At the DFT-PBEsol level, hexagonal GdNiAl (space group P6̄2m) shows a magnetic moment per atom of 2.4 μB/atom.